Simulation summary

crystal & case & method & remark & share of the valence band maximum on layer 6 from the bottom [%] & conduction band minimum relative to the vacuum above (at K) [eV] & share of the conduction band minimum on layer 1 from the bottom [%] & share of the conduction band minimum on layer 2 from the bottom [%] & share of the conduction band minimum on layer 3 from the bottom [%] & share of the conduction band minimum on layer 4 from the bottom [%] \\
\hline
MoS₂ multilayer of 6 layers in the AbA BcB AbA CaC AbA BcB stacking order & stacking written from the bottom layer up, anion sites capitalized & HSE06 on r2SCAN+rVV10 geometries & not checked against measurements & 2 & -4.320 & 0.00 & 0.00 & 0.00 & 100 \\